First-principles data

4H-carborundum (P6₃mc, no. 186), carbon monovacancy complexed with a vanadium-on-silicon substitution, 4H polytype, charge +2, spin 1/2, on the hexagonal site of C and the quasi-cubic site of Si, about Cs symmetry, nucleus: Si with 4 C at 1.88 to 1.90 Å, 3.23 Å from the atom with the most spin, mean of 2 alike
functional: DD-PBE0 on HSE06 geometries
remark: the isotropic part lacks core polarization
Fermi-contact hyperfine coupling a for silicon-29: -12.4 MHz
anisotropic HF interaction constant b for ²⁹Si (defined by A∥ = a + 2b): -0.90 MHz

diamond cubic elemental silicon, substitutional selenium dopant complexed with a substitutional antimony dopant, charge 0, spin 1/2, about C3v symmetry, nucleus: Si with 3 Si at 2.33 to 2.34 Å and 1 Se at 2.42 Å, with the most spin, mean of 3 alike
functional: DD-PBE0 on HSE06 geometries
remark: probably depends on the cell's size; the isotropic part lacks core polarization
Fermi-contact hyperfine coupling a for silicon-29: -17.2 MHz
anisotropic HF interaction constant b for ²⁹Si (defined by A∥ = a + 2b): -10.4 MHz